Simulation summary

According to SevenNet-l3i5 (machine-learned potential), PbSi7C8 (P3m1) has a min. optical phonon freq. at Γ (imag. as negative) of 57.19 cm⁻¹.

At the PBE level, the lead titanium antimonide PbTiSb2 (#160) (-1.2% uniaxial strain along [0001]) shows a min. optical phonon freq. at Γ (imag. as negative) of 22.76 cm⁻¹.

At the BLYP level, purple plague (AuAl2) (Fm-3m) shows a min. optical phonon freq. at Γ (imag. as negative) of 197.4 cm⁻¹.

According to PBEsol, an atomically thin sheet of cadmium oxide CdO (on the lattice of SnO) has a min. optical phonon freq. at Γ (imag. as negative) of 70.59 cm⁻¹.

At the PET-OMAD-S (machine-learned potential) level, Ge2In2STe4 (Cm) shows a min. optical phonon freq. at Γ (imag. as negative) of -144.9 cm⁻¹.

At the PBEsol level, intermetallic Ti2MoPt (#225) shows a min. optical phonon freq. at Γ (imag. as negative) of 185.8 cm⁻¹.

At the LDA level, ordered Al0.75In0.25N (#221) (-3% uniaxial strain along [110], other dimensions held) shows a min. optical phonon freq. at Γ (imag. as negative) of 178.6 cm⁻¹.

According to rigid-ion Morse (force field), ordered Sn0.5Ge0.5O2 (#65) (-0.8% uniaxial strain along [100]) has a min. optical phonon freq. at Γ (imag. as negative) of 160.3 cm⁻¹.